crystal & symmetry & theory & remark & energy of mixing from SrGaB2O6 and SrGaB2S6 in the R-3 structure [meV/atom] \\
\hline
B2 Ga1 O3 S3 Sr1 & P1 & DFT (LDA) & doubtful: the cell and its end members may not have kept one structure & -64.89 \\